CsSrCl3 (Pnma), start: r²SCAN by GW (G0W0 from r2SCAN) => calculated bandgap 8.58 eV
Sr2CrO4 (Immm) by r2SCAN+U => heat of formation -2.80 eV per atom